{"compound": "Be2IrTi", "space_group": "Fm-3m", "method": "r2SCAN", "density [g/cm³]": 9.47, "cohesive energy [eV/atom]": 5.45, "states at Fermi level [per eV per atom]": 0.304}
{"compound": "Mg8(TeO4)(SO4)7", "space_group": "Cmm2", "method": "PBEsol", "density [g/cm³]": 3.20, "energy above competing phases [meV/atom]": 34}
{"compound": "Pt2ZnAl", "space_group": "I4/mmm", "method": "r2SCAN", "density [g/cm³]": 14.11, "energy above competing phases [meV/atom]": 27, "cohesive energy [eV/atom]": 4.94, "states at Fermi level [per eV per atom]": 0.20}
{"compound": "TaBa2F9", "space_group": "P-62m", "method": "r2SCAN", "density [g/cm³]": 6.25, "energy above competing phases [meV/atom]": 37, "cohesive energy [eV/atom]": 5.53}
{"compound": "SnIn2CdP4", "space_group": "I-4", "method": "r2SCAN+rVV10", "density [g/cm³]": 4.79, "energy above competing phases [meV/atom]": 7, "cohesive energy [eV/atom]": 3.28}
{"compound": "ThCa2O3", "space_group": "P63/mmc", "method": "r2SCAN", "density [g/cm³]": 6.62, "energy above competing phases [meV/atom]": 200, "cohesive energy [eV/atom]": 6.10, "states at Fermi level [per eV per atom]": 0.12}
{"compound": "VHf3C4", "space_group": "C2/m", "method": "r2SCAN", "density [g/cm³]": 11.36, "energy above competing phases [meV/atom]": 108, "cohesive energy [eV/atom]": 7.63, "states at Fermi level [per eV per atom]": 0.25}
{"compound": "Hf4Si5Se", "space_group": "Cmcm", "method": "r2SCAN", "density [g/cm³]": 9.09, "energy above competing phases [meV/atom]": 11, "cohesive energy [eV/atom]": 6.00, "states at Fermi level [per eV per atom]": 0.25}
{"compound": "Ba6Cm2Mo3O18", "space_group": "P-1", "method": "r2SCAN+U", "density [g/cm³]": 7.02, "energy above competing phases [meV/atom]": 18}
{"compound": "GaRuO4", "space_group": "P21/c", "method": "r2SCAN+rVV10", "density [g/cm³]": 6.34, "energy above competing phases [meV/atom]": 3, "cohesive energy [eV/atom]": 5.04}
{"compound": "SnCd3", "space_group": "Pm-3m", "method": "r2SCAN", "density [g/cm³]": 8.09, "energy above competing phases [meV/atom]": 95, "cohesive energy [eV/atom]": 1.52, "states at Fermi level [per eV per atom]": 0.43}
{"compound": "Pd5Ta3Te2", "space_group": "Amm2", "method": "r2SCAN", "density [g/cm³]": 11.09, "energy above competing phases [meV/atom]": 119, "cohesive energy [eV/atom]": 5.23, "states at Fermi level [per eV per atom]": 0.61}
{"compound": "Mo3GaSi5", "space_group": "Pnma", "method": "r2SCAN", "density [g/cm³]": 6.40, "energy above competing phases [meV/atom]": 51, "cohesive energy [eV/atom]": 5.15, "states at Fermi level [per eV per atom]": 0.22}
{"compound": "PbZrBa", "space_group": "I4/mmm", "system": "non-spin-polarized", "method": "r2SCAN+rVV10", "density [g/cm³]": 7.23, "cohesive energy [eV/atom]": 4.17, "states at Fermi level [per eV per atom]": 0.859}
{"compound": "NbSr2K3O6", "space_group": "Fddd", "method": "r2SCAN", "density [g/cm³]": 4.15, "energy above competing phases [meV/atom]": 19, "cohesive energy [eV/atom]": 5.03}
{"compound": "GeS2", "space_group": "P42/nmc", "experiment": "GeS2 (phase not stated): density = 2.94 g/cm³ (287 K), cohesive energy = 3.63 eV per atom (heats of formation)", "method": "r2SCAN+rVV10", "density [g/cm³]": 3.41, "cohesive energy [eV/atom]": 3.78}